First-principles data

[SevenNet-l3i5 (machine-learned potential)] ordered Ga₀.₅Al₀.₅N [P3m1]: relative energy vs. the Cm ordering with 50% heteroatomic pairs = 1.118 meV atom⁻¹
[PET-OMAD-S (machine-learned potential)] In₃P₂As [Cm], Cm order with 39% unlike pairs: relative energy vs. the Cm ordering with 50% heteroatomic pairs = 1.649 meV atom⁻¹